First-principles data

PET-OMAD-S (machine-learned potential) predicts that Ag_Mg in Au2MgCaBa (space group I-4m2) (1 in 5) has an energy of substitution of 0.09 eV.
DFT-LDA gives Bi_Sb in Ag3SbSe3 (space group R-3) (1 in 4) (remark: doubtful: it includes the strain energy of another functional's geometry) an energy of substitution of -0.29 eV.
AM05 predicts that Pb_In (site 2 of 5) in GaIn5P4Sb2 (space group Cm) (1 in 15) (remark: doubtful: it includes the strain energy of another functional's geometry) has an energy of substitution of 1.26 eV.
vdW-DF2 gives In_Ga (4-fold site) in Ga3Au4Sr2Ge (space group C222) (1 in 9) (remark: doubtful: it relaxed to a cell whose proportions differ from the given one's by over 8%) an energy of substitution of 0.11 eV.
GGA-PBEsol predicts that Pt substituting for Sn in Ag2ZnSnS4 (space group I-42m) (1 in 4) (remark: doubtful) has an energy of substitution of 2.04 eV.
MACE-MPA-0 (machine-learned potential) gives W substituting for Cr in CaCrNiAs2 (space group I-4m2) (1 in 5) an energy of substitution of 0.84 eV.
r2SCAN+rVV10 gives Si_Ga in ordered In0.25Ga0.25Al0.5P (space group Pmm2) (1 in 4) an energy of substitution of 1.63 eV.
GGA-PBEsol gives As_Ge (site 1 of 2) in dinickel germanide (space group P-62m) (1 in 9) an energy of substitution of 0.10 eV.